DFT results

Calculations on one impact of a neutral 75 eV Ar atom on fluorinated (-111) surface of monoclinic HfO2 with 18.3 fluorine atoms per square nanometer (normal incidence, impact parameter 1.14 Å to F (1.0 Å above the top) and 1.30 Å to Hf (0.5 Å below the top), slab at 0 K) with r2SCAN meta-GGA (remark: not checked against measurements; a longer run might end differently; one trajectory, not a mean) yield a lasting energy change of the relaxed slab holding the Ar and whatever left it, at rest, relative to the untouched slab and the free projectile of 3.09 eV.
Calculations on one impact of a neutral 50 eV Ar atom on α-cristobalite SiO2(101) with 4.9 single silanols per nm², after adding 2.5 HCl per nm² (incident along the normal, on a line that passes 1.64 Å from O 0.3 Å below the top and 1.97 Å from H at the top, slab at 0 K) with r²SCAN+rVV10 on r²SCAN geometries (remark: not checked against measurements; a longer run might end differently; one trajectory, not a mean) yield a lasting energy change of the relaxed slab holding the Ar and whatever left it, at rest, relative to the untouched slab and the free projectile of 11.37 eV.
Calculations on one impact of a neutral 25 eV Ar atom on bare silicon (100) with p(2×2) dimer buckling (incident at 55° from the normal, on a line that passes 0.80 Å from Si at the top and 1.31 Å from Si 1.4 Å below the top, slab at 0 K) with RPBE on r²SCAN geometries (remark: not checked against measurements; not converged with the k-mesh; one trajectory, not a mean) yield an energy of the relaxed post-impact slab and all outgoing species at rest, relative to the initial slab plus the isolated projectile of 3.33 eV.